Computed values

Crystal  Space group  Functional  Theoretical band gap [eV]
Cu4In3Sn  Pmm2  r²SCAN  0.00